{"formula": "ordered HfSnS3.5Se0.5", "sg": "Cm", "case": "neutral Se-on-S antisite defect (Se_S) (site 1 of 5), vs. pure elements, 24 atoms/cell", "xc": "LAK", "remark": "doubtful: it includes the strain energy of another functional's geometry", "E_f [eV]": 0.56}